First-principles data

Bi2S3 [R-3c], (0001) surface, 9.3 Å film by HSE12 -> theoretical VBM–CBM gap 2.00 eV; vs measured: bulk Bi2S3 (Pnma): band gap = 1.3 eV (direct)
Mg2CdZnS3Te [No. 6] by HSE06 hybrid DFT -> theoretical VBM–CBM gap 2.50 eV
lithium ozonide (LiO3) [No. 44], (010) surface plane, 5.0 Å thick by HSE06 hybrid DFT -> theoretical VBM–CBM gap 0.00 eV
scandium zirconium nitride Sc2ZrN2 [No. 166], (11-20) surface plane, 8.0 Å thick by GGA-PBEsol -> theoretical VBM–CBM gap 0.00 eV